First-principles data

LaGaGe (P6/mmm) by MACE-MPA-0 (machine-learned potential) → elastic constant C44 48.25 GPa, Poisson's ratio (Hill average) 0.253, longitudinal speed of sound in a polycrystal 4.295 km/s, transverse speed of sound in a polycrystal 2.471 km/s, elastic Debye temperature 282.9 K
SrTi₂Pt₂ (I4/mmm) by PET-OMat-S (machine-learned potential) → elastic constant C44 37.38 GPa, Poisson's ratio (Hill average) 0.323, longitudinal speed of sound in a polycrystal 4.092 km/s, transverse speed of sound in a polycrystal 2.094 km/s, elastic Debye temperature 252.0 K
GaAl₆N₃As₄ (R3m) by PET-MAD-S 1.6 (machine-learned potential) → elastic constant C44 46.07 GPa, Poisson's ratio (Hill average) 0.284, Vickers hardness (empirical estimate) 7.347 GPa, longitudinal speed of sound in a polycrystal 6.381 km/s, transverse speed of sound in a polycrystal 3.503 km/s, elastic Debye temperature 450.8 K
Sr₂AgZn (P4/mmm) by MACE-MPA-0 (machine-learned potential) → elastic constant C44 16.70 GPa, Poisson's ratio (Hill average) 0.235, longitudinal speed of sound in a polycrystal 3.136 km/s, transverse speed of sound in a polycrystal 1.846 km/s, elastic Debye temperature 194.7 K
SrYZn₂Si₂ (P3̄m1) by MACE-MPA-0 (machine-learned potential) → elastic constant C44 41.38 GPa, Poisson's ratio (Hill average) 0.212, longitudinal speed of sound in a polycrystal 5.185 km/s, transverse speed of sound in a polycrystal 3.135 km/s, elastic Debye temperature 369.8 K
HfZn₃ (Pm3̄m) by DFT-LDA → elastic constant C44 86.24 GPa, Poisson's ratio (Hill average) 0.314, longitudinal speed of sound in a polycrystal 4.388 km/s, transverse speed of sound in a polycrystal 2.283 km/s, elastic Debye temperature 307.7 K
LuIn₃GaN₅ (R3m) by PET-OMat-S (machine-learned potential) → elastic constant C44 37.71 GPa, Poisson's ratio (Hill average) 0.317, longitudinal speed of sound in a polycrystal 5.211 km/s, transverse speed of sound in a polycrystal 2.696 km/s, elastic Debye temperature 361.2 K
Sr₃NiO₄ (R3̄c) by GGA-PBEsol → elastic constant C44 46.19 GPa, highest zone-centre vibration of the computed cell 632.5 cm⁻¹, largest spin moment on one atom 1.238 μB, Poisson's ratio (Hill average) 0.270, longitudinal speed of sound in a polycrystal 5.503 km/s, transverse speed of sound in a polycrystal 3.088 km/s
ScCuPb (F4̄3m) by GGA-PBEsol → elastic constant C44 52.21 GPa, Poisson's ratio (Hill average) 0.254, longitudinal speed of sound in a polycrystal 4.207 km/s, transverse speed of sound in a polycrystal 2.417 km/s, elastic Debye temperature 292.8 K
Sc₂ZnAl₃ (P6₃/mmc) by PET-OMAD-S (machine-learned potential) → elastic constant C44 51.18 GPa, Poisson's ratio (Hill average) 0.226, longitudinal speed of sound in a polycrystal 6.441 km/s, transverse speed of sound in a polycrystal 3.833 km/s, elastic Debye temperature 487.9 K
MgLi2SnS4 (I-42m) by MACE-MPA-0 (machine-learned potential) → elastic constant C44 24.70 GPa, highest zone-centre vibration of the computed cell 362.2 cm⁻¹, Poisson's ratio (Hill average) 0.285, longitudinal speed of sound in a polycrystal 4.836 km/s, transverse speed of sound in a polycrystal 2.653 km/s, elastic Debye temperature 311.9 K
ScCuNiSn (F4̄3m) by HSE06 hybrid DFT → elastic constant C44 79.15 GPa, Poisson's ratio (Hill average) 0.313, longitudinal speed of sound in a polycrystal 5.016 km/s, transverse speed of sound in a polycrystal 2.615 km/s, elastic Debye temperature 348.6 K
In₅PAs₄ (R3m) by GGA-PBEsol → elastic constant C44 24.03 GPa, Poisson's ratio (Hill average) 0.295, Vickers hardness (empirical estimate) 4.128 GPa, longitudinal speed of sound in a polycrystal 4.157 km/s, transverse speed of sound in a polycrystal 2.242 km/s, elastic Debye temperature 246.5 K
Hf₂WNi (P4/mmm) by SevenNet-l3i5 (machine-learned potential) → elastic constant C44 33.02 GPa, Poisson's ratio (Hill average) 0.400, longitudinal speed of sound in a polycrystal 3.833 km/s, transverse speed of sound in a polycrystal 1.565 km/s, elastic Debye temperature 204.3 K
Zn₄SSeTe₂ (P4̄2m) by PET-MAD-S 1.6 (machine-learned potential) → elastic constant C44 36.20 GPa, Poisson's ratio (Hill average) 0.289, longitudinal speed of sound in a polycrystal 4.161 km/s, transverse speed of sound in a polycrystal 2.267 km/s, elastic Debye temperature 258.6 K
BaSrCu2As2 (P-3m1) by HSE06 hybrid DFT → elastic constant C44 36.30 GPa, Poisson's ratio (Hill average) 0.207, longitudinal speed of sound in a polycrystal 4.392 km/s, transverse speed of sound in a polycrystal 2.669 km/s, elastic Debye temperature 304.7 K
LiScTe₂ (R3̄m) by PET-MAD-S 1.6 (machine-learned potential) → elastic constant C44 18.05 GPa, Poisson's ratio (Hill average) 0.259, longitudinal speed of sound in a polycrystal 3.723 km/s, transverse speed of sound in a polycrystal 2.124 km/s, elastic Debye temperature 237.1 K
Mg3ZrPd4 (P4/mmm) by PET-OMat-S (machine-learned potential) → elastic constant C44 55.85 GPa, Poisson's ratio (Hill average) 0.399
TlHgInCl₆ (P312) by PET-MAD-S 1.6 (machine-learned potential) → elastic constant C44 6.17 GPa, Poisson's ratio (Hill average) 0.378, longitudinal speed of sound in a polycrystal 2.322 km/s, transverse speed of sound in a polycrystal 1.027 km/s, elastic Debye temperature 109.5 K
TiTaMo2 (Fm-3m) by DFT-LDA → elastic constant C44 38.34 GPa, Poisson's ratio (Hill average) 0.394, longitudinal speed of sound in a polycrystal 5.092 km/s, transverse speed of sound in a polycrystal 2.128 km/s, elastic Debye temperature 288.0 K
NaK2OCl (P4/mbm) by SevenNet-l3i5 (machine-learned potential) → elastic constant C44 13.34 GPa, Poisson's ratio (Hill average) 0.229, longitudinal speed of sound in a polycrystal 4.505 km/s, transverse speed of sound in a polycrystal 2.670 km/s, elastic Debye temperature 300.7 K
ScCo₂BSi (I4mm) by SevenNet-l3i5 (machine-learned potential) → elastic constant C44 77.50 GPa, Poisson's ratio (Hill average) 0.336, longitudinal speed of sound in a polycrystal 7.287 km/s, transverse speed of sound in a polycrystal 3.624 km/s, elastic Debye temperature 532.0 K
HfRh₄Zn₂Ga (P4/mmm) by PET-MAD-S 1.6 (machine-learned potential) → elastic constant C44 95.15 GPa, Poisson's ratio (Hill average) 0.305, longitudinal speed of sound in a polycrystal 4.992 km/s, transverse speed of sound in a polycrystal 2.644 km/s, elastic Debye temperature 362.4 K
K₅CuSbAs (R3m) by PET-MAD-S 1.6 (machine-learned potential) → elastic constant C44 6.52 GPa, Poisson's ratio (Hill average) 0.284